1. reaction Ru(C6H6)(chd)* + O* → Ru(cyclo[CH2CHCHCHCHCH])(C6H6)* + OH* on Ru(0001), chd: 1,3-cyclohexadiene: optB88-vdW//rev-vdW-DF2 (remark: this method puts whole depositions too far uphill) energy change of the surface reaction, each species adsorbed on its own -1.62 eV